Calculated properties

Calculations on an anatase cell of 16 TiO2 units with 1 In and 1 Ta occupying Ti positions (most stable configuration found, stress-free, Pm symmetry) with r2SCAN+rVV10 (remark: not checked against measurements) yield a normalized projection of the VBM onto O atoms of 0.96 and a Ti-projected weight of the conduction band edge of 0.98. With LAK on r2SCAN geometries, we obtain for a Zn atom (bonded to 4 O; 2.74 Å from the defect) at interstitial H (charge +1; as a hydroxyl; nearest metals Zn at 2.2 Å, Zn at 2.3 Å, Zn at 2.5 Å, Zn at 2.7 Å and Zn at 2.7 Å) in amorphous In-Zn-O with In:Zn = 1:3 (remark: such values missed their lab check; a learned potential made the glass) a ⁶⁷Zn quadrupolar coupling constant C_Q of 22.8 MHz. With PBEsol on rescaled r2SCAN geometries, we obtain for cleavage fracture on a (100) plane decorated with Pb_Mo substitutional defects in molybdenum (Im-3m, #229) (1 Pb per 4 primitive in-plane unit cells (planar density 2.52 × 10¹⁴ cm⁻²), electrically neutral cell, fracture plane between layers initially 1.58 Å apart) (remark: the same calculation in r2SCAN missed its lab check; may be of another magnetic state) a change in relaxed work of separation per Pb atom (bulk-to-surface segregation energy, negative if embrittling) of -4.22 eV and a relative change in relaxed W_sep vs. the pure crystal of -24.4 %. With r2SCAN on r2SCAN+rVV10 geometries, we obtain for a surface Ga atom (bonded to 3 O, and to Cl of the adsorbate; 0.2 Å below the adsorbate-free surface's top heavy atom) beside intact adsorbed HfCl4 on clean (010) surface of β-Ga2O3 (coverage 0.73 × 10¹⁴ cm⁻²) (remark: the surface is metastable, as it has a lower form; at best metastable, as a reacted form is lower; a bond of the surface opens) a ground-state Bader charge of Ga of 1.82 e and a QTAIM charge of Ga in the presence of the core hole, including the hole's charge of 2.18 e. Calculations on the first intermediate in the aqueous cleavage of the Si-O bond of SiF3-OHf(OH)3 (a cluster model of a silicate of Hf) by water (helped by H3PO4) (3 further explicit waters, etchant at 1 mol/L, associative path; at this point: adduct) with ωB97M-V/SMD//B3LYP-D4 yield a Wiberg bond order between the central Si and the leaving O of 0.73, a central Si atomic charge (IAO) of 1.98 e and an intrinsic atomic orbital (IAO) charge of the departing oxygen of -0.92 e. With DFT-PBEsol, we obtain for antipolar orthorhombic (Pbca) HfO2 with N on 1.56% of the anion sites and H on 1.56% of the anion sites (stress-free, Hf32O62NH cell) (remark: not checked against measurements) an energy relative to the polar o-phase (Pca2_1) of -15.5 meV per formula unit. Calculations on perovskite CaTiO3 with 1 K on the Ca site and 1 Ta on the Ti site in 8 formula units (single SQS, zero stress, space group P1) with HSE06 on r2SCAN+rVV10 geometries (remark: not checked against measurements) yield a calculated bandgap energy of 3.88 eV. Calculations on the gas-phase addition MoO2(acac)2 + BCl3 → MoO(BCl2O)(acac)2Cl (acac: acetylacetonate) with ωB97X-D3(BJ) yield a ΔS_r(T = 298 K, P = 1 bar) of -185.7 J/(mol K) and a ΔZPE_rxn of 7.3 kJ mol⁻¹.